r2SCAN meta-GGA gives AlSi6 [Pmm2] (no spin) an atomic volume of 19.8 Å³ per atom.